crystal, space group, system, functional, remark, result
Ta2V2CrRh, Pm, -, AM05, doubtful: it includes the strain energy of another functional's geometry, energy relative to the composition-weighted average of V4CrRh and Ta4CrRh in their Cmmm forms 30.51 meV/atom
intermetallic MgRuNiGa, "Pmmm, No. 47", "neutral H_i defect, supercell size: 32 atoms, reference: pure elements", r2SCAN, -, defect formation enthalpy ΔH_f -0.09 eV
Ag3PO4, R3c, "neutral H interstitial, 32-atom cell", PBEsol, -, maximum change in position of a host atom 0.951 Å
Au3Na2KAsP, "R3m, No. 160", -, SG4, -, E_form -0.37 eV atom⁻¹